According to B2GP-PLYP-D3(BJ)//ωB97X-D3(BJ), dissociative ionization of gaseous MoO2F2 into MoOF2 + O⁺ + 2 e⁻ by electron impact (remark: not checked against measurements) has a thermochemical onset at 0 K of 20.27 eV.
At the CCSD(T)//ωB97X-D3(BJ) level, the gas-phase dissociative ionization e⁻ + nBuNH2 → CH3CH2CH2CHNH2⁺ + H + 2 e⁻ (parent molecule: butylamine) shows a thermochemical onset at 0 K of 9.41 eV.
At the ωB97M-V//ωB97X-D3(BJ) level, the electron-attachment-induced fragmentation of vapor-phase SeOBr into SeBr⁻ and neutral O (remark: not checked against measurements) shows a thermochemical onset at 0 K of 1.33 eV.
According to ωB97M-V//ωB97X-D3(BJ), the gas-phase dissociative electron attachment e⁻ + AlHF2 → AlF2 + H⁻ (remark: not checked against measurements) has a thermochemical onset at 0 K of 2.94 eV.
At the r2SCAN-D4//ωB97X-D3(BJ) level, the reaction TaOI2(g) + e⁻ → TaOI(g) + I⁻(g) (remark: not checked against measurements; a ground state's spin is unsure) shows a thermochemical onset at 0 K of 0.82 eV.
At the PBE0-D3(BJ)//ωB97X-D3(BJ) level, dissociative electron ionisation of isolated Fe(CO) (products: Fe⁺, CO, 2 e⁻) (remark: not checked against measurements; a ground state's spin is unsure; the neutral has a lower form) shows a thermochemical onset at 0 K of 8.22 eV.
At the ωB97M-V//ωB97X-D3(BJ) level, the gas-phase ion-pair formation e⁻ + RhCp(CO) → RhCp⁻ + CO⁺ + e⁻ (remark: not checked against measurements; a ground state's spin is unsure) shows a thermochemical onset at 0 K of 15.40 eV.
At the B2GP-PLYP-D3(BJ)//ωB97X-D3(BJ) level, the gas-phase electron–GeH2 collision process yielding the GeH⁺ fragment ion, a neutral H atom and 2 free electrons (remark: not checked against measurements) shows a thermochemical onset at 0 K of 10.57 eV.
At the ωB97M-V//ωB97X-D3(BJ) level, the gas-phase dissociative ionization e⁻ + AlMe3(thf) → AlMe2(thf)⁺ + CH3 + 2 e⁻ (thf: tetrahydrofuran) (remark: not checked against measurements) shows a thermochemical onset at 0 K of 8.13 eV.
At the B2GP-PLYP-D3(BJ)//ωB97X-D3(BJ) level, the electron-attachment-induced fragmentation of vapor-phase IrF(NH2) into Ir(NH2)⁻ and neutral F (remark: not checked against measurements; a ground state's spin is unsure; spin-contaminated) shows a thermochemical onset at 0 K of 3.71 eV.
At the r2SCAN-D4//ωB97X-D3(BJ) level, the gas-phase ion-pair formation e⁻ + SnMe3Cl → SnMe3⁺ + Cl⁻ + e⁻ (remark: not checked against measurements) shows a thermochemical onset at 0 K of 7.05 eV.
At the B2GP-PLYP-D3(BJ)//ωB97X-D3(BJ) level, the electron-attachment-induced fragmentation of vapor-phase AsH2(CF3) into AsH(CF3)⁻ and neutral H (remark: not checked against measurements) shows a thermochemical onset at 0 K of 1.17 eV.
According to r2SCAN-D4//ωB97X-D3(BJ), the EI fragmentation pathway PCl + e⁻ → P⁺ + Cl + 2e⁻ (gas phase) (remark: not checked against measurements) has a thermochemical onset at 0 K of 14.12 eV.
At the PBE0-D3(BJ)//ωB97X-D3(BJ) level, the gas-phase ion-pair formation e⁻ + H2SO4 → SO2(OH)⁺ + OH⁻ + e⁻ (parent molecule: sulfuric acid) (remark: not checked against measurements) shows a thermochemical onset at 0 K of 11.80 eV.
At the B2GP-PLYP-D3(BJ)//ωB97X-D3(BJ) level, the gas-phase dissociative ionization e⁻ + NsBu2 → CH3CH2CH(CH3)N⁺ (rearranged) + CH3CHCH2CH3 + 2 e⁻ (parent molecule: di-sec-butylaminyl radical) (remark: not checked against measurements) shows a thermochemical onset at 0 K of 9.26 eV.
According to ωB97M-V//ωB97X-D3(BJ), the gas-phase dissociative ionization e⁻ + BMe2(NH3) → BMe(NH3) + CH3⁺ + 2 e⁻ (remark: not checked against measurements) has a thermochemical onset at 0 K of 13.33 eV.